Computed values

The (11-20) surface of MgCdAsCl (P3m1) (8.8 Å film) was studied in r2SCAN+D3(BJ) (remark: doubtful: the cells may differ in a second way, such as a distortion that only some of them made, so their differences needn't come from the stated change), where its ionization potential (IP) equals 5.6 eV.

The (001) surface of PdSn4 (Ccce) (9.6 Å film) was studied in PET-OMAD-S (machine-learned potential), where its surface energy per unit area equals 0.8 J/m².